{"formula": "intergranular diffusion of S along the Σ5 (310)[001] symmetrical tilt boundary in fcc Ir", "xc": "RPBE", "remark": "the same calculation in r2SCAN missed its lab check", "barrier to sulfur migration by an interstitial or interstitialcy mechanism along [001] [eV]": 1.23, "barrier to sulfur migration by an interstitial or interstitialcy mechanism along [1-30] [eV]": 1.20}